DFT results

crystal  symmetry  method  modulus of rigidity [GPa]  tensile modulus [GPa]  Poisson ratio (ν)  volumetric mass density [g/cm^3]  bulk modulus B [GPa]  universal elastic anisotropy index
Nb2RuAl3  P63/mmc, #194  r²SCAN  99.0  251  0.27  6.59  179  0.10
Ca4Au3Sn  R-3m, #166  r²SCAN  25.8  66.0  0.28  7.33  50.4  0.18